Relaxed structures from a DFT study of the aqueous cleavage of the Si-O bond of Si(OSiH3)F2-OSiH3 (a cluster model of SiO2) by water; 2 further explicit waters

They can include metastable forms and fragments. Learned potentials proposed many of the starting structures.

The reactants' complex (2 F, 12 H, 5 O and 3 Si atoms, singlet), relaxed in B3LYP-D4 in a continuum of water:
22
pbc="F F F"
F 1.576 2.279 -1.628
Si 0.981 0.918 -1.031
F -0.204 0.569 -2.04
O 2.148 -0.163 -1.075
Si 2.672 -1.737 -1.014
O 0.396 1.271 0.421
Si 0.401 0.724 2.001
O -2.484 2.154 0.088
O -2.886 -0.57 -0.231
O -0.333 -1.618 -0.134
H 4.114 -1.698 -1.347
H 2.486 -2.281 0.346
H 1.946 -2.545 -2.016
H 0.71 1.897 2.848
H 1.439 -0.315 2.163
H -0.941 0.202 2.329
H -2.791 0.406 -0.115
H -2.719 2.679 -0.692
H -3.455 -0.854 0.5
H -1.515 2.203 0.137
H -0.274 -2.226 0.617
H -1.266 -1.294 -0.128

The products' complex (2 F, 12 H, 5 O and 3 Si atoms, singlet), relaxed in B3LYP-D4 in a continuum of water:
22
pbc="F F F"
F -0.346 0.848 4.057
Si 0.117 0.596 2.548
F 0.869 -0.827 2.62
O -1.16 0.443 1.611
Si -2.252 -0.248 0.581
O 0.579 -0.116 -1.354
Si -0.101 -0.375 -2.841
O 1.585 2.197 -0.366
O 1.133 1.759 2.149
O 1.469 -2.166 0.105
H -2.386 0.615 -0.611
H -3.548 -0.334 1.291
H -1.787 -1.6 0.203
H -0.52 0.954 -3.34
H -1.278 -1.274 -2.739
H 0.879 -0.98 -3.78
H 1.338 -1.928 1.039
H 1.051 2.932 -0.707
H 1.316 1.968 1.173
H 1.216 1.383 -0.797
H 0.92 -2.956 -0.026
H 0.905 -0.891 -0.816

An intermediate (2 F, 12 H, 5 O and 3 Si atoms, singlet), relaxed in B3LYP-D4 in a continuum of water:
22
pbc="F F F"
F 0.077 0.266 0.438
Si -0.344 0.454 -1.263
F -0.666 0.568 -2.924
O -1.894 -0.038 -0.944
Si -2.733 -0.432 0.418
O 0.028 2.067 -1.175
Si 0.511 3.087 0.026
O 0.994 -1.657 2.058
O 0.864 -0.693 -1.584
O 2.091 -2.299 -0.107
H -2.159 -1.628 1.082
H -4.121 -0.739 -0.004
H -2.761 0.695 1.382
H 1.834 2.696 0.572
H 0.624 4.436 -0.578
H -0.48 3.136 1.128
H 0.51 -0.913 1.635
H 0.312 -2.284 2.348
H 3.041 -2.083 -0.09
H 0.97 -0.902 -2.525
H 1.695 -2.123 0.848
H 1.608 -1.613 -0.742

An intermediate (2 F, 12 H, 5 O and 3 Si atoms, singlet), relaxed in B3LYP-D4 in a continuum of water:
22
pbc="F F F"
F 1.253 1.965 -0.607
Si -0.029 0.969 -0.106
F -1.105 2.116 -0.537
O 0.528 0.861 1.437
Si 1.884 1.34 2.249
O 0.308 -0.205 -1.208
Si 1.484 -0.479 -2.335
O -0.955 -2.228 1.747
O -3.231 -0.592 -1.439
O -1.515 -0.002 0.467
H 1.973 2.819 2.301
H 1.77 0.806 3.625
H 3.103 0.791 1.607
H 1.2 -1.803 -2.937
H 1.455 0.559 -3.393
H 2.824 -0.504 -1.702
H -0.714 -2.049 2.671
H -0.173 -2.662 1.369
H -2.759 -0.772 -2.268
H -3.819 0.153 -1.646
H -1.298 -0.854 0.959
H -2.18 -0.229 -0.254

An intermediate (2 F, 12 H, 5 O and 3 Si atoms, singlet), relaxed in B3LYP-D4 in a continuum of water:
22
pbc="F F F"
F 1.536 -0.224 1.584
Si 0.69 -0.842 0.339
F 1.353 -2.372 0.582
O 1.276 -0.702 -1.192
Si 2.135 -1.6 -2.282
O 0.013 0.887 0.068
Si 0.016 1.705 -1.419
O -0.863 -1.337 0.649
O -2.747 -0.05 2.245
O -1.034 1.998 2.062
H 2.23 -0.788 -3.516
H 3.493 -1.883 -1.762
H 1.433 -2.873 -2.571
H -0.739 2.945 -1.127
H 1.392 2.041 -1.83
H -0.691 0.908 -2.439
H -1.475 2.831 1.83
H -0.94 -2.283 0.846
H -2.127 -0.576 1.688
H -2.777 -0.513 3.097
H -0.414 1.382 0.892
H -1.761 1.346 2.256
